{"compound": "rutile GeO2", "space_group": "P42/mnm", "system": "vacancy of Ge, charge 0, spin 1, about Cs symmetry, nucleus: Ge with 6 O at 1.78 to 2.13 Å, 2.83 Å from the atom with the most spin", "method": "r2SCAN on HSE06 geometries", "remark": "a lower, rearranged state exists; the state is in doubt; the ground state is unsure; the sign means little, as η is near 1", "⁷³Ge quadrupolar coupling constant [MHz]": 18.3}
{"compound": "quartz (SiO2)", "space_group": "P3_221, trigonal", "system": "Al-Ge pair (AlSi–GeSi), charge 0, spin 1/2, about C1 symmetry, nucleus: Ge with 4 O at 1.71 to 1.80 Å, part of the defect, 1.8 Å from the atom with the most spin", "method": "r2SCAN on HSE06 geometries", "remark": "HSE06, which gave the structure, may spread the hole too far", "⁷³Ge quadrupolar coupling constant [MHz]": -24.4, "integrated spin magnetization in the atom's Voronoi volume [electrons]": -0.009}